Computed values

Q: What does r2SCAN, averaged at 300 K give for LiBiTe₂ [R3̄m, no. 166]?
A: The mean hole mass is 0.68 mₑ.

Task: estimate the r2SCAN+rVV10, averaged at 300 K result for Li4CuCl3 [Pm-3m].
Answer: mean hole mass 0.99 mₑ

Q: What does r2SCAN+rVV10, averaged at 300 K give for GaSeBr [Pnma]?
A: The mean hole mass is 1.36 mₑ.

Task: estimate the r2SCAN+rVV10, averaged at 300 K result for SnAs2S [P21/m].
Answer: mean hole mass 0.67 mₑ

Q: What does a calculation of effective masses (r2SCAN on HSE06's structure, without spin-orbit coupling) give for orthorhombic Ca₂Si?
A: The mean hole mass is 0.57 mₑ, the density-of-states mass of the electrons is 0.39 mₑ, the electron mass in the lightest direction is 0.14 mₑ, the electron mass in the heaviest direction is 0.73 mₑ, the electrons' distance to the next band at their edge is 0.79 eV and the density-of-states mass of the holes is 0.93 mₑ.

Q: What does r2SCAN+rVV10, averaged at 300 K give for Lu2Cr4GaAl [R-3m]?
A: The mean hole mass is 0.77 mₑ.

Task: estimate the a calculation of effective masses (r2SCAN on HSE06+D3's structure, without spin-orbit coupling) result for LaHgI5 [Cm].
Answer: mean hole mass 2.34 mₑ, density-of-states mass of the electrons 1.23 mₑ, electron mass in the lightest direction 0.45 mₑ, electron mass in the heaviest direction 20.31 mₑ, electrons' distance to the next band at their edge 0.41 eV and density-of-states mass of the holes 3.07 mₑ

Q: What does r2SCAN+rVV10, averaged at 300 K give for α-ZrI₂?
A: The mean hole mass is 0.894 mₑ.

Q: What does r2SCAN+rVV10, averaged at 300 K give for ReAlSi [Imm2, no. 44]?
A: The mean hole mass is 0.31 mₑ.

Q: What does r2SCAN, averaged at 300 K give for LiAgY₂S₄ [R3̄m, no. 166]?
A: The mean hole mass is 0.963 mₑ.

Task: estimate the a calculation of effective masses (r2SCAN on HSE06's structure, without spin-orbit coupling) result for BaSrHfSnO6 [F-43m].
Answer: mean hole mass 1.98 mₑ, density-of-states mass of the electrons 0.37 mₑ, electron mass in the lightest direction 0.38 mₑ, electron mass in the heaviest direction 0.38 mₑ, electrons' distance to the next band at their edge 0.66 eV and density-of-states mass of the holes 6.16 mₑ

Task: estimate the r2SCAN, averaged at 300 K result for LiZn₂BO₄ [Pc, no. 7].
Answer: mean hole mass 3.14 mₑ

Task: estimate the r2SCAN+rVV10, averaged at 300 K result for ZrSe3 [P21/m].
Answer: mean hole mass 0.62 mₑ

Task: estimate the r2SCAN+rVV10, averaged at 300 K result for VOBr₂ [Immm, no. 71].
Answer: mean hole mass 1.96 mₑ

Q: What does r2SCAN, averaged at 300 K give for ordered Cd₀.₅Zn₀.₅V₂O₆ [P1̄, no. 2]?
A: The mean hole mass is 1.41 mₑ.

Q: What does r2SCAN, averaged at 300 K give for K₃VO₄ [Pmn2₁, no. 31]?
A: The mean hole mass is 23.44 mₑ.

Task: estimate the r2SCAN+rVV10, averaged at 300 K result for NbOBr₂ [C2, no. 5].
Answer: mean hole mass 7.489 mₑ

Q: What does a calculation of effective masses (r2SCAN on HSE06's structure, without spin-orbit coupling) give for MgB₂C₂ [Cmce, no. 64]?
A: The mean hole mass is 0.64 mₑ, the density-of-states mass of the electrons is 1.25 mₑ, the electron mass in the lightest direction is 0.30 mₑ, the electron mass in the heaviest direction is 1.26 mₑ, the electrons' distance to the next band at their edge is 0.01 eV and the density-of-states mass of the holes is 1.52 mₑ.

Task: estimate the a calculation of effective masses (r2SCAN on HSE06's structure, without spin-orbit coupling) result for Ca₂CdAs₂ [Cmc2₁, no. 36].
Answer: mean hole mass 0.49 mₑ, density-of-states mass of the electrons 0.16 mₑ, electron mass in the lightest direction 0.15 mₑ, electron mass in the heaviest direction 0.21 mₑ, electrons' distance to the next band at their edge 0.45 eV and density-of-states mass of the holes 0.59 mₑ

Q: What does r2SCAN, averaged at 300 K give for Rb3VO4 [I-42m]?
A: The mean hole mass is 4.24 mₑ.

Task: estimate the r2SCAN, averaged at 300 K result for BiIrBr6 [R3].
Answer: mean hole mass 5.69 mₑ

Task: estimate the r2SCAN, averaged at 300 K result for K₂AgSbS₃ [P2₁3, no. 198].
Answer: mean hole mass 10.22 mₑ

Q: What does r2SCAN, averaged at 300 K give for CaGa₂SiO₆ [C2, no. 5]?
A: The mean hole mass is 6.18 mₑ.

Task: estimate the r2SCAN, averaged at 300 K result for K₂MgSnS₄ [P2/m, no. 10].
Answer: mean hole mass 1.39 mₑ

Q: What does r2SCAN, averaged at 300 K give for CaMn₂N₂ [P3̄m1, no. 164]?
A: The mean hole mass is 0.75 mₑ.

Q: What does r2SCAN+rVV10, averaged at 300 K give for Hg2InSe3I [C2/m]?
A: The mean hole mass is 1.09 mₑ.

Q: What does r2SCAN+rVV10, averaged at 300 K give for elpasolite Cs₂NaBiBr₆?
A: The mean hole mass is 2.35 mₑ.

Q: What does r2SCAN+rVV10, averaged at 300 K give for BaCu2Se2 [Pnma]?
A: The mean hole mass is 0.59 mₑ.

Q: What does r2SCAN, averaged at 300 K give for CaPbBr4 [P21212]?
A: The mean hole mass is 2.14 mₑ.

Q: What does a calculation of effective masses (r2SCAN on HSE06's structure, without spin-orbit coupling) give for alpha-NaFeO2-type SrHfN₂?
A: The mean hole mass is 0.53 mₑ, the density-of-states mass of the electrons is 0.77 mₑ, the electron mass in the lightest direction is 0.28 mₑ, the electron mass in the heaviest direction is 0.30 mₑ, the electrons' distance to the next band at their edge is 4.82 eV and the density-of-states mass of the holes in r2SCAN is 0.93 mₑ.

Task: estimate the r2SCAN, averaged at 300 K result for calcite-type InBO₃.
Answer: mean hole mass 1.76 mₑ

Q: What does r2SCAN+rVV10, averaged at 300 K give for Cd₃Te₂I₂ [P4̄m2, no. 115]?
A: The mean hole mass is 0.80 mₑ.